First-principles data

the gas-phase dissociation V(iPr)Cl3 → VCl3 + iPr was studied in r²SCAN-D4//ωB97X-D3(BJ) (remark: not checked against measurements), where its BDE at 0 K equals 1.77 eV. Within RPBE//rev-vdW-DF2, N(CH3)3 transfer from adsorbed AlH(N(CH3)3) to the W(110) surface (leaving adsorbed AlH) (remark: this method puts whole depositions too far uphill) is found to have a ΔE of reaction with adsorbates at infinite separation of 0.94 eV. A silicon dopant on an aluminum site paired with a missing aluminum atom (SiAl–VAl) in α-Al2O3 (R-3c) (charge -1, spin 1/2, about C1 symmetry, nucleus: O with 4 Al at 1.86 to 2.01 Å, 2.5 Å from the atom with the most spin) was studied in r²SCAN on HSE06 geometries, where its C_Q(¹⁷O) equals -1.14 MHz and its site spin magnetisation (Voronoi-cell integration) equals 0.118 electrons. An In atom (neighbours O at 2.13, 2.18, 2.24, 2.27 and 2.27 Å; H at 1.84 Å; nearest metal Zn at 2.85 Å; 1.84 Å from the defect) at interstitial H (charge -1; as H on metal; nearest metals In at 1.8 Å, Zn at 2.2 Å, Zn at 2.5 Å, Zn at 3.2 Å and In at 3.3 Å) in non-crystalline In–Ga–Zn oxide with [In]:[Ga]:[Zn] = 5:1:6 was studied in HSE06 ΔSCF on r²SCAN geometries (remark: not checked against measurements; a learned potential made the glass; usually not the lowest form at this charge; without the cell's charged background, about 0.2 eV higher per unit of positive charge), where its In 3d BE shift vs. mean In BE of the defect-free film equals -0.60 eV. atomic iodine adsorbed as a layer on Si-terminated Mo3Si(110) (in-plane cell area 1.35 nm²) was studied in optB88-vdW//rev-vdW-DF2 (remark: not checked against measurements), where its E_form per adsorbate (mean, 0.7 nm⁻², I2(g) reference) equals -1.45 eV, its E_form per adsorbate (mean, 1.5 nm⁻², I2(g) reference) equals -1.47 eV, its E_form per adsorbate (mean, 4.4 nm⁻², I2(g) reference) equals -1.50 eV, its E_form per adsorbate (mean, 5.2 nm⁻², I2(g) reference) equals -1.51 eV, its E_form per adsorbate (mean, 5.9 nm⁻², I2(g) reference) equals -1.53 eV and its E_form per adsorbate (mean, 6.7 nm⁻², I2(g) reference) equals -1.38 eV. an O vacancy with 2 N in place of 2 O beside it near the interface of amorphous Al2O3 on amorphous InGaZnO4 (in the amorphous InGaZnO4, 6.4 Å away from interface 1) was studied in TASK (remark: one site in one model; shallow levels aren't counted; includes a wider rearrangement of the stack), where its stable charge state at the a-InGaZnO4 VBM equals 4 e and its stable charge state at the CBM of amorphous InGaZnO4 equals 0.00 e. the gas-phase reaction cyclo[CHCHCHCHCHCHCHCH] → cyclo[CCHCHCCHCHCHCH] + H2 was studied in ωB97M-V//PBE0-D3(BJ) (remark: this method missed its lab check on main-group barriers), where its enthalpy of activation at 298 K for a single step equals 469.9 kJ/mol. Within harmonic transition-state theory on rev-vdW-DF2, the formation of SiHN(C(CH3)(NCH(CH3)2))(CH(CH3)2)* and H* from SiH2N(C(CH3)(NCH(CH3)2))(CH(CH3)2)* on the CoSi2(110) surface terminated by Co and Si atoms (remark: this method missed its lab check on barriers) is found to have a log10 of the forward rate constant in s⁻¹ at 200 °C of 11.5, a log10 of the forward rate constant in s⁻¹ at 300 °C of 11.9, a log10 of the forward rate constant in s⁻¹ at 400 °C of 12.2 and a log10 of the reverse rate constant in s⁻¹ at 300 °C, per site at unit coverages of 11.3. Within r²SCAN (VASP), substitutional Si on the Ga site at the (111) intrinsic stacking fault in GaAs (F-43m) (charge state +1) is found to have a net atomic charge of Si from Bader analysis, site nearest the fault plane of 1.1 e, a distance from Si on the site closest to the fault plane to its nearest As neighbor of 2.395 Å, an off-center displacement of Si at the site closest to the fault plane of 0.00 Å, a silicon Bader net charge away from the fault (bulk-like site) of 1.1 e, a smallest silicon–arsenic separation well away from the fault of 2.396 Å and a Si off-site displacement (far from the fault plane) of 0.00 Å. the reaction CH3CH2CH* → CH3CH2C* + H* on Co/Si-terminated CoSi(100) was studied in rev-vdW-DF2 (remark: this method missed its lab check), where its intrinsic activation energy of the surface step, from the adsorbed reactant equals 0.66 eV. Within scalar-relativistic r²SCAN, an isolated neutral Ti–Ta atom pair (lowest state found, a positive value means Ta is the positive end of the dipole) is found to have a permanent dipole moment (PDM) at R = 1.3 Å of -0.52 D, a permanent dipole moment (PDM) at R = 1.4 Å of -0.70 D, a permanent dipole moment (PDM) at R = 1.5 Å of -3.09 D, a permanent dipole moment (PDM) at R = 1.6 Å of -2.96 D, a permanent dipole moment (PDM) at R = 1.8 Å of -2.61 D and a permanent dipole moment (PDM) at R = 2 Å of -2.52 D. a regular O atom near the interface of amorphous Al2O3 on β-Ga2O3(-201) (3.4 Å into the amorphous Al2O3 from interface 2, total charge +1, reaction: O-H → H on another O, sought towards the channel's middle) was studied in HISS + transition-state theory with a kT/h prefactor (remark: one path at one site in one model; the products have a lower arrangement; not checked against measurements), where its log10(k_reverse [s⁻¹]) at 125 °C, incl. ZPE equals 8.9 and its log10(k_reverse [s⁻¹]) at 400 °C, incl. ZPE equals 10.7. A surface Ga atom (bonded to 4 O, and to S of the adsorbate; 1.9 Å below the adsorbate-free surface's top heavy atom) beside the adsorbed product of the step OH* + EtSH → SEt* + H2O on hydroxylated (010) surface of β-Ga2O3 with OH densities of 5.8 nm⁻² (terminal) and 5.8 nm⁻² (bridging) (coverage 0.73 × 10¹⁴ cm⁻²) was studied in PBEsol ΔSCF on r²SCAN+rVV10 geometries (remark: its lab check passed, but had no case like this; its calibration, in a metal, may not carry over; the product may have lower forms), where its Ga 2p3/2 BE (vs. E_vac of the adsorbate-free surface, one-point calibration to experiment) equals 1122.26 eV. Within r²SCAN-D4/SMD//B3LYP-D4, the aqueous oxidation of the Ge-Ge bond of GeH(SiH3)2-GeH3 (a cluster model of SiGe) by peracetic acid (3 additional explicit water molecules, 1 M etchant, single-step oxidation) (remark: this method missed its lab check; B3LYP-D4 and ωB97M-V disagree, so the saddle may be misplaced; ωB97M-V's barriers for Ge and SiGe are far above those from measured etch rates) is found to have a ΔG‡ at 25 °C (maximum rise in G from the reactants or any prior minimum) of 98.5 kJ/mol and a log10 of the Eyring rate constant per bond (s⁻¹) at 25 °C and 1 M etchant of -4.5. the cleavage of the Si–H bond in the silicon cluster model Si(SiH3)2(OH)–H by HF in aqueous solution (associative attack at 1 molar etchant, with 3 more water molecules included explicitly) was studied in PBE0-D3(BJ)/SMD//B3LYP-D4 (remark: this method missed its lab check), where its ΔG of the reactant complex vs. separated reactants (25 °C) equals 15.1 kJ/mol, its Gibbs free energy change for forming the intermediate adduct from the separated reactants at 25 °C equals 62.6 kJ/mol, its G_rel of the second TS (Si–H bond rupture with H transfer, 25 °C, zero at the isolated reactants) equals 59.3 kJ/mol and its relative free energy of the product complex (PC) at 25 °C, with the sum of the isolated reactants set to zero equals -58.1 kJ/mol. Li2AgPb (F-43m) (r2SCAN-relaxed structure) was studied in LAK + Boltzmann transport with a constant mean free path (remark: not checked against measurements), where its orbital contribution to the transverse MR ratio (3-axis avg., B·λ = 100 T·nm) equals 0.75 %, its orbital contribution to the transverse MR ratio (3-axis avg., B·λ = 1000 T·nm) equals 24 %, its longitudinal orbital magnetoresistance Δρ/ρ at Bℓ = 100 T nm, averaged over three axes equals 0.80 % and its longitudinal orbital magnetoresistance Δρ/ρ at Bℓ = 1000 T nm, averaged over three axes equals 19 %. The band of the rock of CH3 bonded to C (mixed with the C-C stretch of CH3 bonded to C; N-C stretch of CH2 bonded to C and N; the 3rd highest in wavenumber of 4 such; 3 modes per cell) at the reacting site after the step Hf(NEtMe)4 → Hf(NEtMe)3* + NEtMe* on bare α-quartz SiO2(0001), closed by siloxane bridges (in-plane cell area of 1.4 nm²) was studied in r²SCAN+rVV10 (remark: such values missed their lab check in r2SCAN+rVV10; the product may have lower forms), where its intensity-weighted average harmonic wavenumber equals 885 1/cm and its harmonic wavenumber after deuteration (H → D) equals 737 1/cm. the aqueous cleavage of the Ge-O bond of GeH(GeH3)2-OH (a cluster model of germanium) by H2O2 (keeping its O-O bond) (associative attack at 1 molar etchant, with 3 more water molecules included explicitly) was studied in PBE0-D3(BJ)/SMD//B3LYP-D4 (remark: this method missed its lab check; the change with temperature is unreliable), where its log10 of the Eyring rate constant per bond (s⁻¹) at 80 °C and 1 M etchant equals -2.5. gaseous CH3F (name: fluoromethane) was studied in ωB97X-D3(BJ), where its center–ligand internuclear distance R(C–H) equals 1.093 Å, its distance between the carbon and fluorine atoms equals 1.386 Å, its ∠F–C–H equals 109 degrees and its angle between two C–H bonds equals 110 degrees. gaseous Ni(NMe2) (name: (dimethylamido)nickel) was studied in ωB97M-V//ωB97X-D3(BJ) (remark: a ground state's spin is unsure), where its Ni 4s character of the added electron's orbital in the geometry-optimised anion equals 61 %, its N 2p character of the added electron's orbital in the geometry-optimised anion equals 6 %, its N 2s character of the added electron's orbital in the geometry-optimised anion equals 4 %, its weight of the relaxed anion's excess-electron orbital outside the span of the occupied free-atom shells equals 24 % and its excess-electron orbital RMS radius (optimised anion) equals 2.2 Å. Al(C2H5)3 adsorbed on Al-terminated γ-TiAl(110) was studied in optB88-vdW//rev-vdW-DF2 (remark: the same calculation in rev-vdW-DF2 missed its lab check on binding energies; some starts fell apart, so it may be short-lived), where its adsorption free energy in the harmonic approximation at 200 °C and 10 Pa equals 0.33 eV, its adsorption free energy in the harmonic approximation at 300 °C and 10 Pa equals 0.63 eV and its adsorption free energy in the harmonic approximation at 400 °C and 10 Pa equals 0.93 eV. A Ga atom (bonded to 5 O; to 4 O without the defect; 3.93 Å from the defect) at interstitial H (charge -1; as a hydroxyl; nearest metals Zn at 2.2 Å, Ga at 2.4 Å, Ga at 2.6 Å, In at 2.7 Å and Ga at 3.1 Å) in amorphous InGaZnO4 was studied in DFT-r2SCAN (remark: such values missed their lab check; a learned potential made the glass; the structure isn't a minimum in HSE06; metals trap two of the electrons, and in HSE06 such forms are almost never as stable as charge +1; includes a lasting rearrangement of the glass), where its NQCC C_Q for Ga-71 equals -11.9 MHz and its asymmetry parameter η of the electric field gradient tensor equals 0.49. gaseous SiMeF3 was studied in PBE0-D3(BJ), where its permanent electric dipole moment equals 2.43 D, its orbital energy of the HOMO equals -10.46 eV, its theoretical HOMO-LUMO energy gap equals 10.09 eV, its ZPE correction to the electronic energy equals 121.4 kJ/mol, its standard molar entropy at 298 K equals 315 J/(mol K) and its harmonic wavenumber of the strongest infrared band equals 979 1/cm. Within ωB97M-V//ωB97X-D3(BJ), the gas-phase dissociative ionization e⁻ + SnMeF3 → SnMeF2 + F⁺ + 2 e⁻ (remark: not checked against measurements) is found to have a thermochemical onset at 0 K of 22.29 eV.